Calculated properties

HSE06 run on Ag4CuAu3Bi4 (I-42m), on the lattice of Ag4CuAu3Sb4 finished: calculated E_g = 0.0 eV
SevenNet-l3i5 (machine-learned potential) run on Hf3ZrCN3 (Pm-3m) finished: polycrystalline longitudinal sound velocity = 6.120 km/s, isotropic aggregate V_S = 3.383 km/s, Debye temperature Θ_D from the average sound velocity = 489.8 K
r2SCAN run on B5P3Sb2 (R3m), +3% biaxial strain in the (0001) plane finished: softest optical mode frequency at q = 0 (negative if unstable) = 83.99 cm-1
HSE06 run on Ti2TaMoC4 (P2/m, monoclinic) finished: near-Fermi-level density of states (DOS, window half-width ≈ 0.2 eV) = 0.272 states/eV per atom